We ran PET-OMat-S (machine-learned potential) on Zn₃Si₂GeC₃S₃ (P31m) and found that its transverse speed of sound in a polycrystal is 4.122 km/s and its elastic Debye temperature is 555.9 K.
We ran DFT-PBEsol on In₂Cu₃Pd₄ (C2/m) and found that its transverse speed of sound in a polycrystal is 1.975 km/s and its elastic Debye temperature is 271.3 K.
We ran DFT-PBEsol on Cu₄MnSc₅ (P4/mmm) and found that its transverse speed of sound in a polycrystal is 2.732 km/s and its elastic Debye temperature is 358.8 K.
We ran MACE-MPA-0 (machine-learned potential) on Sr₆SiGeN₆ (R3) and found that its transverse speed of sound in a polycrystal is 2.885 km/s and its elastic Debye temperature is 358.6 K.
We ran MACE-MPA-0 (machine-learned potential) on Co6AlAgCu6 (Pm) and found that its transverse speed of sound in a polycrystal is 2.579 km/s and its elastic Debye temperature is 374.4 K.
When Tl₃AsSeS₂ (Cm) is calculated with DFT (LDA), the transverse speed of sound in a polycrystal is 1.206 km/s and the elastic Debye temperature is 137.1 K.
We ran PET-OMAD-S (machine-learned potential) on HfSc5Au8 (Cmmm) and found that its transverse speed of sound in a polycrystal is 1.917 km/s and its elastic Debye temperature is 240.5 K.
When AlRuLa₂O₆ (R3̄) is calculated with DFT-PBEsol, the transverse speed of sound in a polycrystal is 2.897 km/s and the elastic Debye temperature is 430.7 K.
When Ti4Cu2AlPt3 (Amm2) is calculated with PET-OMat-S (machine-learned potential), the transverse speed of sound in a polycrystal is 2.330 km/s and the elastic Debye temperature is 316.3 K.
When Mn₈Co₂PtFe (Pm) is calculated with PET-OMat-S (machine-learned potential), the transverse speed of sound in a polycrystal is 3.022 km/s and the elastic Debye temperature is 424.4 K.
When Bi₂Ni₄Sb₂As₃P (P1) is calculated with PET-OMat-S (machine-learned potential), the transverse speed of sound in a polycrystal is 2.114 km/s and the elastic Debye temperature is 265.7 K.
We ran PET-OMat-S (machine-learned potential) on Fe₄Ca₄P₄C₃N (I4mm) and found that its transverse speed of sound in a polycrystal is 3.888 km/s and its elastic Debye temperature is 531.2 K.
We ran PET-OMAD-S (machine-learned potential) on Pt₂Nb₃Zr₃ (R32) and found that its transverse speed of sound in a polycrystal is 2.523 km/s and its elastic Debye temperature is 320.2 K.
When CoCrV₂ (P4/mmm) is calculated with DFT (r2SCAN) (remark: doubtful), the transverse speed of sound in a polycrystal is 2.909 km/s and the elastic Debye temperature is 423.9 K.
We ran DFT (r2SCAN) on MgAg2SiTeS3 (Cm) and found that its transverse speed of sound in a polycrystal is 1.969 km/s and its elastic Debye temperature is 230.0 K.
We ran PET-OMAD-S (machine-learned potential) on GaAl₃Pt₁₀Y₂ (Amm2) and found that its transverse speed of sound in a polycrystal is 2.181 km/s and its elastic Debye temperature is 291.5 K.
We ran DFT-PBEsol on PdZnIr₂La₂ (C2/m) and found that its transverse speed of sound in a polycrystal is 1.956 km/s and its elastic Debye temperature is 246.7 K.
We ran SevenNet-l3i5 (machine-learned potential) on W₂Cr₃V₃ (C2) and found that its transverse speed of sound in a polycrystal is 2.207 km/s and its elastic Debye temperature is 313.8 K.
When PtVTi₂ (Ama2) is calculated with MACE-MPA-0 (machine-learned potential), the transverse speed of sound in a polycrystal is 2.811 km/s and the elastic Debye temperature is 377.0 K.
When Rh₃IrCr₁₂ (Fm3̄) is calculated with SevenNet-l3i5 (machine-learned potential), the transverse speed of sound in a polycrystal is 2.489 km/s and the elastic Debye temperature is 361.6 K.
We ran DFT (r2SCAN) on PbCd₂GeP₄ (I4̄) and found that its transverse speed of sound in a polycrystal is 2.456 km/s and its elastic Debye temperature is 280.0 K.
We ran PET-OMat-S (machine-learned potential) on PbSn₃Cu₂ (Pn3̄m) and found that its transverse speed of sound in a polycrystal is 1.378 km/s and its elastic Debye temperature is 161.7 K.
We ran DFT (r2SCAN) on CrFe4Ir4 (I4/mmm) (remark: doubtful) and found that its transverse speed of sound in a polycrystal is 2.522 km/s and its elastic Debye temperature is 354.4 K.
When SnAuPd₅Cu (Amm2) is calculated with PET-MAD-S 1.6 (machine-learned potential), the transverse speed of sound in a polycrystal is 1.836 km/s and the elastic Debye temperature is 247.1 K.
When Mo₃Ta₃CN₅ (P2) is calculated with PET-OMAD-S (machine-learned potential), the transverse speed of sound in a polycrystal is 3.909 km/s and the elastic Debye temperature is 594.3 K.
We ran PET-OMAD-S (machine-learned potential) on Ti₅Se₃S (Cm) and found that its transverse speed of sound in a polycrystal is 3.055 km/s and its elastic Debye temperature is 392.0 K.
When Ta₃ZrMg₅ (Imm2) is calculated with DFT (r2SCAN), the transverse speed of sound in a polycrystal is 2.735 km/s and the elastic Debye temperature is 329.1 K.
We ran PET-OMat-S (machine-learned potential) on Pb₅SnSeTe₃S₂ (Pm) and found that its transverse speed of sound in a polycrystal is 1.375 km/s and its elastic Debye temperature is 142.4 K.
We ran DFT (r2SCAN) on Ga2Al2S2TeSe3 (P1) and found that its transverse speed of sound in a polycrystal is 2.325 km/s and its elastic Debye temperature is 260.5 K.
We ran DFT-PBEsol on Pd₂K₄TeSe₃ (Cm) and found that its transverse speed of sound in a polycrystal is 1.514 km/s and its elastic Debye temperature is 165.5 K.
We ran DFT-PBEsol on CuI₂Br (P2₁/m) and found that its transverse speed of sound in a polycrystal is 1.344 km/s and its elastic Debye temperature is 141.7 K.
We ran SevenNet-l3i5 (machine-learned potential) on NiBi₂SrBaTe₂O₁₂ (R3) and found that its transverse speed of sound in a polycrystal is 2.411 km/s and its elastic Debye temperature is 333.4 K.